Calculated properties

| compound | symmetry | method | remark | ΔHf [eV per atom] |
|---|---|---|---|---|
| Sn₂GeSeS₂ | Cm, monoclinic | DFT (LDA) | doubtful: it includes the strain energy of another functional's geometry | -0.42 |
| CuIn₂ | Fm3̄m, cubic | DFT-HSE06 | - | -0.06 |